DFT results

BeHCl [C2/m, monoclinic] by r2SCAN+rVV10 → magnetic moment per atom 0.00 μB/atom